DFT results

When an O atom (in C6H18N3O3Sn; bonded to H and O; donating an H bond to O) of the adsorbed product of the step O-Sn(NMe2)3* + O3 → O-Sn(NMe2)2(NMeCH2-OOOH)* (earlier: Sn(NMe2)4 binds at O-H and loses NMe2 as HNMe2) on α-cristobalite SiO2(101) slab with single (Q3) silanols at a coverage of 4.9 nm⁻² (adsorption density 0.61 nm⁻²) is calculated with PBEsol ΔSCF on r2SCAN+rVV10 geometries (remark: its lab check passed, but had no case like this; the product may have lower forms; less sure, as electrons probably drifted into a level that the hole pulls down), the O 1s binding energy (referenced to the vacuum level of the adsorbate-free surface, calibrated to one measured line) is 539.30 eV and the O 1s BE shift from the substrate signal is 1.36 eV.